Computed values

When HfO2 with the monoclinic P21/c structure and 9.38% cationic substitution by Si (stress-free, one quasi-random Hf29Si3O64 cell) is calculated with r2SCAN+rVV10 (remark: the monoclinic phase is strongly distorted), the mean Born effective charge of Si is 4.13 e, the mean Born effective charge of Hf is 5.09 e and the mean Born effective charge of O is -2.50 e.

We ran PBEsol on the perovskite compound BaZrO3 ((111) film at +2% biaxial strain, space group R-3c, pseudocubic axes a ≤ b ≤ c, single domain at 0 K and fixed strain) (remark: not checked against measurements) and found that its permittivity between fields of ±1 MV/cm (normal to the film) is 61.9, its polarization induced by 1 MV/cm (normal to the film) is 5.39 μC/cm² and its energy density stored at 1 MV/cm (normal to the film) is 2.68 J/cm³.

When P42/nmc-phase Hf0.5Zr0.5O2 whose cation sites are 6.25% Ga and whose O sites are 1.56% vacant, the vacancies compensating the dopant (clamped to the polar phase's (001) plane at -2% biaxial strain, in its own lowest orientation, one quasi-random Hf15Zr15Ga2O63 cell) is calculated with PBEsol (remark: the same calculation in r2SCAN+rVV10 missed its lab check; the tetragonal cell is distorted, and is tetragonal only on average), the energy relative to the polar Pca21 film is 4.2 meV per formula unit.

When Zn on Ge's site in cristobalite-like GeSe2 [I-42d] (with the pure elements as reservoirs) is calculated with HSE06 (remark: not checked against measurements), the formation energy with Fermi level in mid gap is 0.40 eV, the most stable charge with Fermi level in mid gap is -2 e, the formation energy with Fermi level at valence band top (charge 0) is 0.63 eV and the formation energy with Fermi level at valence band top (charge -2) is 2.88 eV.

We ran r2SCAN+rVV10 on (0001)-oriented wurtzite Al0.75Sc0.25N between shorted (110)-oriented molybdenum electrodes (8 cation planes thick, ordered alloy with zigzag chains of the rarer cation, bcc Mo strained to fit the film, abrupt single-domain model, at the interface that the polarization points toward) (remark: not checked against measurements; the electrode is strained by up to 6.3%) and found that its distance from the film's outermost cations to the electrode's first plane is 2.63 Å, its buckling of the electrode's first plane is 0.49 Å, its Bader charge of the nearer half of the electrode is -3.56 e/nm², its mean Bader charge of the film's outermost N is -2.25 e and its greatest height of the film's N beyond its outermost cations is -0.21 Å.

We ran LAK on r2SCAN geometries on an In atom (bonded to 6 O; 3.20 Å from the defect) at interstitial H (charge -1; as a hydroxyl; nearest metals Zn at 2.3 Å, Zn at 2.3 Å, Zn at 2.5 Å, In at 2.7 Å and In at 3.1 Å) in amorphous In-Ga-Zn oxide (In:Ga:Zn = 4:2:3) (remark: such values missed their lab check, which had only other elements; a learned potential made the glass; it may ionize in a larger cell; metals trap two of the electrons, and in HSE06 such forms are almost never as stable as charge +1) and found that its quadrupole coupling C_Q of ¹¹⁵In is 131 MHz.

We ran r2SCAN on off-center O on Si's site in lutetium silicide LuSi [Cmcm] (remark: another form has nearly the same energy) and found that its relaxation volume (192-site supercell) is 2.1 Å³, its distance from the defect atom to the nearest Lu atom is 2.06 Å, its displacement of the O defect atom from the center of its site is 1.20 Å and its Bader charge of the O defect atom is -1.41 e.

We ran r2SCAN+rVV10 on one H2 molecule on free-standing monolayer 1H-WSe2 with one Se vacancy in the upper face (dissociated and chemisorbed) (remark: one such state, which may not be the lowest) and found that its height of its centre of mass above the sheet's mid-plane is 1.08 Å, its lateral distance of its centre of mass from the defect's centre is 0.19 Å, its Bader charge of the molecule's atoms together is -0.69 e, its shortest distance from the molecule's H to the sheet's W is 1.76 Å, its H-H distance between the molecule's formerly bonded atoms is 1.739 Å and its largest displacement of an atom of the sheet is 0.21 Å.

When zinc replacing lanthanum in A-type La2O3 (net spin 2 μB at charge +1 and 1 μB at charge 0) is calculated with HISS (remark: the same atoms are lower as another defect), the mass-weighted displacement ΔQ between the charge states (+1/0) is 3.67 amu^½ Å and the largest displacement of an atom between the charge states (+1/0) is 0.21 Å.

We ran HSE06 on r2SCAN geometries on a Ga atom (neighbours O at 1.82, 1.86 and 1.94 Å; H at 1.62 Å; nearest metal Ga at 2.94 Å; 1.62 Å from the defect) at interstitial H (charge -1; as H on metal; nearest metals Ga at 1.6 Å, Zn at 1.8 Å, Ga at 3.0 Å, Zn at 3.2 Å and Ga at 3.3 Å) in InGaZnO4 (amorphous, low density, 5.24 g/cm³) (remark: such values missed their lab check; a learned potential made the glass; usually not the lowest form at this charge) and found that its quadrupole coupling C_Q of ⁷¹Ga is 32.8 MHz and its field-gradient asymmetry η is 0.17.

We ran DD-PBE0 on HSE06 geometries on a missing aluminum atom in θ-Al2O3 [C2/m] (charge 0, spin 3/2, on the Al site with 4 O at a mean 1.77 Å, about C2 symmetry, nucleus: Al with 6 O at 1.86 to 2.03 Å, 4.35 Å from the atom with the most spin, mean of 2 alike) (remark: the ground state is unsure) and found that its quadrupole coupling eQVzz/h of ²⁷Al is -5.25 MHz and its net spin on the atom (in its Voronoi cell) is -0.003 electrons.

When the reaction O-H* + Ru(EtCp)(dmpd) → O-Ru(dmpd)* + EtCpH (Ru(EtCp)(dmpd) = (2,4-dimethylpentadienyl)(ethylcyclopentadienyl)ruthenium) on amorphous HfO2 with 6.7 OH per nm² (1.19 nm² cell) is calculated with optB88-vdW//r2SCAN+rVV10 (remark: not checked against measurements; one patch of a glass that a learned potential made), the reaction energy (from the separated reactants to the adsorbed products) is -0.29 eV, the reaction energy (from the separated reactants to the separated products) is 0.54 eV and the desorption energy of the gaseous product is 0.83 eV.

We ran harmonic transition-state theory on rev-vdW-DF2 on decomposition of adsorbed Al(CH2CHCH2)(CH3) to adsorbed Al(CH2CHCH2) and adsorbed CH3 on Al/Co-terminated CoAl(110) (remark: this method missed its lab check on barriers) and found that its log10 of the forward rate constant in s⁻¹ (200 °C) is 3.2, its log10 of the forward rate constant in s⁻¹ (300 °C) is 4.6, its log10 of the forward rate constant in s⁻¹ (400 °C) is 5.6 and its log10 of the backward rate constant in s⁻¹ (300 °C, per site at unit coverages) is 6.3.

When selenium on a lattice site in Si (charge +2, no free-carrier scattering, 1e20 defects/cm³) is calculated with PBEsol (partly with r2SCAN force constants) + T-matrix and Boltzmann transport (remark: the same calculation in r2SCAN missed its lab check on dopants that give free carriers; from a small supercell, whose images affect the defect strongly), the mean phonon-defect scattering rate (1 THz) is 0.15 ns⁻¹, the mean phonon-defect scattering rate (1.5 THz) is 0.98 ns⁻¹, the mean phonon-defect scattering rate (2 THz) is 4.8 ns⁻¹, the mean phonon-defect scattering rate (3 THz) is 120 ns⁻¹, the mean phonon-defect scattering rate (4 THz) is 82 ns⁻¹ and the mean phonon-defect scattering rate (6 THz) is 60 ns⁻¹.

We ran r2SCAN+rVV10 on initially bare Ru(0001), after adsorbing 1.3 O per nm² (0.76 nm² cell) and found that its number of broken back bonds in the cell is 0.0.

We ran PBE0-D3(BJ)//ωB97X-D3(BJ) on the gas-phase dissociative ionization e⁻ + Ta(OEt)3 → Ta(OEt)2⁺ + OEt + 2 e⁻ (remark: not checked against measurements; a ground state's spin is unsure; a structure keeps a stray imaginary mode) and found that its thermochemical threshold energy at 0 K is 11.02 eV.

We ran HSE06-D3(BJ)//r2SCAN+rVV10 on an inhibitor layer of octylphosphonic acid (bound by OctPO3H2 + NH2* → PC8H18O3* + NH3) on amorphous Si3N4 with surface densities of 4.3 NH2 and 4.3 NH per nm² (1.16 nm² cell) (remark: r2SCAN+rVV10 missed its lab check on layers' densities and losses; one patch of a glass that a learned potential made; the slab has a lower form) and found that its reaction energy per added molecule (from 0 to 0.9 per nm²) is -2.02 eV, its reaction energy per added molecule (from 0.9 to 1.7 per nm²) is -2.40 eV, its reaction energy per added molecule (from 1.7 to 2.6 per nm²) is -1.72 eV, its reaction energy per added molecule (from 2.6 to 3.4 per nm²) is -1.17 eV and its reaction energy per added molecule (from 3.4 to 4.3 per nm²) is -1.58 eV.

When the gas-phase dissociative electron attachment e⁻ + Co(EtCp)H → Co(EtCp)⁻ + H is calculated with PBE0-D3(BJ)//ωB97X-D3(BJ) (remark: not checked against measurements), the thermochemical threshold energy at 0 K is 2.20 eV.

We ran HSE06 on an O dangling bond (backed by one Si) with F in place of the O near the interface of SiO2 on Si0.75Ge0.25(110) strained to Si (5.8 Å into the amorphous SiO2 from interface 1) (remark: one site in one model; not checked against measurements) and found that its passivation reaction energy (negative if exothermic) exchanging atoms with F2 molecules and O2 molecules (Fermi level at mid-gap of Si0.75Ge0.25) is -2.74 eV.

We ran rev-vdW-DF2 + harmonic transition-state theory on outward diffusion of S at the Al(111) surface (2.0 S atoms/nm², from its most stable site up to 2.15 Å deep to that on the surface) (remark: not checked against measurements; a host atom moved far off its site) and found that its log10 of the rate constant in s⁻¹ (200 °C) is 11.9, its log10 of the rate constant in s⁻¹ (300 °C) is 12.1 and its log10 of the rate constant in s⁻¹ (400 °C) is 12.3.

When the reaction O-MoCl2(OH)2* + H2O → O-MoCl(OH)3* + HCl (co-reactant's ligand exchange; following O-H* + MoCl5 → O-MoCl4* + HCl and then O-MoCl4* + H2O → O-MoCl3(OH)* + HCl and then O-MoCl3(OH)* + H2O → O-MoCl2(OH)2* + HCl; the grafted Mo is bonded to one O of the surface) on hydroxylated α-cristobalite SiO2(101) with 4.9 single silanols per nm² (1.63 nm² cell) is calculated with rev-vdW-DF2//r2SCAN+rVV10 (remark: r2SCAN+rVV10 missed its lab check on barriers; a lower path may exist; other bonds change too), the activation barrier (from the adsorbed state) is 0.66 eV, the transition-state energy (relative to the separated reactants) is -0.07 eV, the reverse barrier (from an intermediate) is 0.42 eV and the overall barrier (largest rise from any state to a later one, desorption included) is 0.92 eV.

We ran PBEsol ΔSCF on r2SCAN+rVV10 geometries on a C atom (bonded to 3 H and Al, and to Ni of the surface; C-Al 2.14 Å, C-surface Ni 2.15 Å) of intact adsorbed AlMe3 on clean NiSi(010) surface (indexed in Pnma with b as the shortest axis) (coverage 0.89 per nm²) (remark: not checked against measurements; the thin slab distorts; the surface is metastable, as it has a lower form; at best metastable, as a reacted form is lower) and found that its core-level C 1s binding-energy shift (relative to C bonded to 3 H and Al in gaseous AlMe3, after adding the adsorbate-free surface's work function) is -0.96 eV.

We ran PBEsol on interstitial O at the asymmetric 31° grain boundary (-5 -3 4)/(-3 2 1) in θ-CuAl2 (site ranked 2 of 88 from the most stable by a learned potential, 0.91 solute atoms per nm²) (remark: not checked against measurements) and found that its segregation energy from its most stable site in bulk CuAl2 (negative if bound) is -0.04 eV.

We ran ωB97M-V//ωB97X-D3(BJ) on the gas-phase dissociative electron attachment e⁻ + AlMe(OSiMe3) → Al(OSiMe3) + CH3⁻ (remark: not checked against measurements) and found that its thermochemical threshold energy at 0 K is 1.19 eV.

When gaseous HfCl4(NMe3)⁻ (doublet, anion of: tetrachloro(trimethylamine)hafnium) is calculated with ωB97X-D3(BJ), the shortest Hf-Cl distance (center to ligand) is 2.428 Å, the longest Hf-Cl distance (center to ligand) is 2.476 Å, the Hf-N distance is 2.556 Å, the smallest Cl-Hf-Cl angle is 91 degrees, the largest Cl-Hf-Cl angle is 150 degrees and the smallest Cl-Hf-N angle is 79 degrees.

We ran scalar-relativistic ωB97M-V on a neutral He atom interacting with a neutral Ar atom in vacuum (lowest electronic state found, relative to the separate atoms) (remark: the same calculation in r2SCAN missed its lab check on noble gases' repulsion below 80 eV) and found that its interaction energy (2 Å apart) is 0.613 eV, its interaction energy (2.2 Å apart) is 0.275 eV, its interaction energy (2.4 Å apart) is 0.118 eV, its interaction energy (2.6 Å apart) is 0.048 eV and its interaction energy (2.8 Å apart) is 0.017 eV.

When NH2NH adsorbed on Mo(110) precovered with 6.2 Br per nm² (1.12 nm² cell) is calculated with RPBE//rev-vdW-DF2 (remark: the same calculation in rev-vdW-DF2 missed its lab check on clean surfaces), the formation energy (against NH3(g) and H2(g)) is 1.10 eV and the change in adsorption energy from the clean surface (positive if weaker) is 0.54 eV.

We ran r2SCAN on a-MoN (without spin, neighbours within 0.45 Å of the summed covalent radii) (remark: a learned potential made the glass) and found that its mean Mo-Mo distance is 3.01 Å and its mean Mo-N distance is 2.10 Å.

When a C atom (in C5CrO5; bonded to O and Cr; one of 4 alike) of reacted Cr(CO)6 (split into C5CrO5 (on Al and Ni) and CO (on Ni)) on bare (110) face of NiAl (coverage 1.08 per nm²) is calculated with r2SCAN on r2SCAN+rVV10 geometries (remark: other products may be lower), the Bader charge of C (ground state) is 0.95 e, the Bader charge of C (with the core hole, counting its charge) is 0.31 e, the adsorbate's gain of Bader electrons with the core hole (which overstates the charge transfer) is 0.89 and the range of the initial-state C 1s shifts over the like atoms (highest less lowest) is 0.42 eV.

We ran HSE06 on F on Sb's site in zinc-blende InSb [F-43m] (remark: a charge may not be stable; this method missed its lab check) and found that its highest stable charge is 2 e and its lowest stable charge is 0.00 e.

We ran LAK on r2SCAN geometries on an In atom (bonded to 5 O; 2.75 Å from the defect) at interstitial H (charge +1; as a hydroxyl; nearest metals In at 2.7 Å, In at 2.7 Å, In at 2.8 Å, In at 2.8 Å and In at 2.9 Å) in amorphous phase of In-Ga-Zn-O with 10:1:1 cation stoichiometry (remark: such values missed their lab check, which had only other elements; a learned potential made the glass) and found that its quadrupole coupling C_Q of ¹¹⁵In is 158 MHz.

We ran PBE0-D3(BJ)//ωB97X-D3(BJ) on the gas-phase dissociative electron attachment e⁻ + SnH2(NMe2) → SnH2 + NMe2⁻ (remark: not checked against measurements) and found that its thermochemical threshold energy at 0 K is 1.20 eV.